Compound & System & Method & Quadrupole coupling eQVzz/h of ²⁷Al [MHz] & Field-gradient asymmetry η & Net spin on the atom (in its Voronoi cell) [electrons] & Net s spin on the atom (in its PAW sphere) [electrons] & Net p spin on the atom (in its PAW sphere) [electrons] & Net d spin on the atom (in its PAW sphere) [electrons] \\
\hline
2H-aluminium nitride & scandium-silicon pair (Sc$_{\mathrm{Al}}$–Si$_{\mathrm{Al}}$), charge 0, spin 1/2, about C1 symmetry, nucleus: Al with 4 N at 1.90 to 1.94 Å, 2.94 Å from the atom with the most spin & HSE06 & -2.75 & 0.81 & 0.157 & 0.004 & 0.022 & 0.017 \\